First-principles data

r2SCAN meta-GGA run on HfZrO4 in Pc, complex formed by Al on the Hf site and La on the Zr site, polar orthorhombic phase, Hf and Zr in alternate (001) planes, charge -2, atom: Al with 5 O at 1.82 to 2.01 Å, part of the defect finished: Bader charge of Al (ground state) = 2.50 e
r2SCAN meta-GGA run on hexagonal La2O3, complex formed by Al on the La site and Zr on the La site, charge -1, atom: Al with 4 O at 1.77 to 1.83 Å, 1 Zr at 3.17 Å and 2 La at 3.23 Å, part of the defect finished: Bader charge of Al (ground state) = 2.45 e